* a-In–Ga–Zn–O with cation ratio In:Ga:Zn = 2:1:1, O atom (neighbours In at 2.09 Å (which has 5 O), In at 2.12 Å (4 O), In at 2.18 Å (6 O), In at 2.53 Å (6 O); 2.87 Å from the defect) at interstitial H (charge -1; as H on metal; nearest metals In at 1.7 Å, Zn at 2.3 Å, Ga at 3.0 Å, In at 3.4 Å and In at 3.4 Å): LAK on r2SCAN geometries (remark: such values missed their lab check; a learned potential made the glass; usually not the lowest form at this charge) ¹⁷O QCC (C_Q) 3.23 MHz, EFG asymmetry parameter η 0.33